DFT results

Formula; measured; Method; Formation energy per atom [eV per atom]
2H-AlN; formation enthalpy -318.6 kJ/mol (hexagonal); GGA-PBE; -1.4